Simulation summary

Task: estimate the r2SCAN result for AlAsTe in Pca21, No. 29.
Answer: effective mass of holes in the c direction 0.28 mₑ, m_h* along a 0.33 mₑ and b-axis hole effective mass 0.53 mₑ

Task: estimate the r2SCAN result for AgCaO8Se2 in C2/m, No. 12.
Answer: b-axis hole effective mass 1.4 mₑ, hole effective mass at 13° from the a axis 4.2 mₑ and hole effective mass at 13 degrees from the direction perpendicular to the ab plane 15 mₑ

Task: estimate the r2SCAN result for Rb3Tl3ZnF8 in R-3m.
Answer: main component V_zz of the EFG tensor at Zn -0.26 ×10²¹ V/m², Zn-site field-gradient asymmetry parameter 0.00, magnitude of the Zn quadrupole coupling constant 0.765 MHz and highest Zn NQR frequency 0.229 MHz

Task: estimate the r2SCAN result for Sr3Zn5 in C2/m, No. 12.
Answer: formation energy from the elements -0.14 eV per atom

Q: What does r2SCAN+rVV10 give for In2S2Se in P-3m1, No. 164?
A: The bulk modulus B is 40 GPa.

Q: What does r2SCAN give for MnNiPdPt in Pmmm, No. 47?
A: The shortest Mn–Pd bond length is 2.67 Å and the shortest Ni–Pt bond length is 2.67 Å.

Q: What does r2SCAN give for BaSr2Sn6 in P6/mmm?
A: The distance between nearest tin atoms is 2.86 Å, the shortest Sr–Sn bond length is 3.72 Å and the shortest Ba–Sn bond length is 3.75 Å.

Q: What does r2SCAN give for Nb4Zr in C2/m, No. 12?
A: The ρλ along the worst axis is 6.82 ×10⁻¹⁶ Ω m².